According to r²SCAN, B2 VMn has a maximum magnetic moment on an individual atom of 2.62 Bohr magnetons, a magnetization of 0.09 T and an abs((N_↑ − N_↓)/(N_↑ + N_↓)) at EF of 6 %.
At the r2SCAN+U level, Cu₂NiTiO₄ (C2/m) shows a maximum magnetic moment on an individual atom of 1.67 Bohr magnetons, a magnetization of 0.00 T and an E(lowest non-FM order) − E(FM) of -4 meV per magnetic atom.